Calculated properties

We ran rev-vdW-DF2 on the reaction SiClF2* → SiF2* + Cl* on Si-terminated Mo5Si3(110) and found that its Si-Cl bond length in the transition state (breaking bond) is 2.59 Å, its ν‡ (magnitude of the imaginary frequency, fixed slab) is 46 1/cm, its net charge on the adsorbate at the saddle point (Bader partitioning) is -0.60 e and its ZPE correction to the forward barrier is -0.02 eV.

When SiCl<sub>3</sub>N(CH<sub>3</sub>)<sub>2</sub>_ad → SiCl<sub>2</sub>N(CH<sub>3</sub>)<sub>2</sub>_ad + Cl_ad on PtSi (011) (Si-terminated, axes b < a < c) is calculated with rev-vdW-DF2, the Si-Cl bond length in the transition state (breaking bond) is 2.15 Å, the ν‡ (magnitude of the imaginary frequency, fixed slab) is 116 1/cm, the net charge on the adsorbate at the saddle point (Bader partitioning) is -0.24 e and the ZPE correction to the forward barrier is -0.03 eV.

When the reaction Si2Cl6* → SiCl2SiCl3* + Cl* on Si-terminated IrSi(011) (axes b < a < c) is calculated with rev-vdW-DF2, the Si-Cl bond length in the transition state (breaking bond) is 2.25 Å, the ν‡ (magnitude of the imaginary frequency, fixed slab) is 92 1/cm, the net charge on the adsorbate at the saddle point (Bader partitioning) is -0.31 e and the ZPE correction to the forward barrier is -0.03 eV.

When the surface reaction SiCl<sub>2</sub>F<sub>2</sub>* → SiClF<sub>2</sub>* + Cl* on the Si-terminated MnP-type RhSi(011) surface (axes b < a < c) is calculated with rev-vdW-DF2, the Si-Cl bond length in the transition state (breaking bond) is 2.15 Å, the ν‡ (magnitude of the imaginary frequency, fixed slab) is 132 1/cm, the net charge on the adsorbate at the saddle point (Bader partitioning) is -0.27 e and the ZPE correction to the forward barrier is -0.03 eV.

When the decomposition of adsorbed SiCl<sub>2</sub>N(C(CH<sub>3</sub>)(NCH(CH<sub>3</sub>)<sub>2</sub>))(CH(CH<sub>3</sub>)<sub>2</sub>) to adsorbed SiClN(C(CH<sub>3</sub>)(NCH(CH<sub>3</sub>)<sub>2</sub>))(CH(CH<sub>3</sub>)<sub>2</sub>) and an adsorbed chlorine atom on the Co/Si-terminated (110) surface of CoSi<sub>2</sub> is calculated with rev-vdW-DF2 (remark: the saddle has no imaginary mode on a rigid slab), the Si-Cl bond length in the transition state (breaking bond) is 2.93 Å, the net charge on the adsorbate at the saddle point (Bader partitioning) is -0.64 e and the ZPE correction to the forward barrier is -0.07 eV.

We ran rev-vdW-DF2 on the reaction SiCl4* → SiCl3* + Cl* on Si/Ti-terminated C54-TiSi2(131) (axes a < b < c) and found that its Si-Cl bond length in the transition state (breaking bond) is 2.24 Å, its ν‡ (magnitude of the imaginary frequency, fixed slab) is 119 1/cm, its net charge on the adsorbate at the saddle point (Bader partitioning) is -0.41 e and its ZPE correction to the forward barrier is -0.04 eV.

When Cl atom transfer from adsorbed SiH<sub>2</sub>Cl to the Si-terminated NiSi<sub>2</sub>(111) surface, leaving SiH<sub>2</sub>* is calculated with rev-vdW-DF2, the Si-Cl bond length in the transition state (breaking bond) is 2.27 Å, the ν‡ (magnitude of the imaginary frequency, fixed slab) is 77 1/cm, the net charge on the adsorbate at the saddle point (Bader partitioning) is -0.07 e and the ZPE correction to the forward barrier is -0.02 eV.

When bond cleavage in adsorbed SiH<sub>2</sub>Cl yielding SiH<sub>2</sub>* + Cl* on the Mo/Si termination of tetragonal MoSi<sub>2</sub>(110) is calculated with rev-vdW-DF2, the Si-Cl bond length in the transition state (breaking bond) is 2.25 Å, the ν‡ (magnitude of the imaginary frequency, fixed slab) is 29 1/cm, the net charge on the adsorbate at the saddle point (Bader partitioning) is -0.43 e and the ZPE correction to the forward barrier is -0.02 eV.

When SiCl(CH<sub>3</sub>)<sub>3</sub>* → Si(CH<sub>3</sub>)<sub>3</sub>* + Cl* on Cu(111) is calculated with rev-vdW-DF2, the Si-Cl bond length in the transition state (breaking bond) is 2.50 Å, the ν‡ (magnitude of the imaginary frequency, fixed slab) is 162 1/cm, the net charge on the adsorbate at the saddle point (Bader partitioning) is -0.11 e and the ZPE correction to the forward barrier is -0.02 eV.

When the reaction SiCl4* → SiCl3* + Cl* on Rh(211) is calculated with rev-vdW-DF2 (remark: the saddle is mainly another motion than the bond's breaking; further bonds break past the saddle), the Si-Cl bond length in the transition state (breaking bond) is 2.09 Å, the ν‡ (magnitude of the imaginary frequency, fixed slab) is 78 1/cm, the net charge on the adsorbate at the saddle point (Bader partitioning) is -0.01 e and the ZPE correction to the forward barrier is -0.01 eV.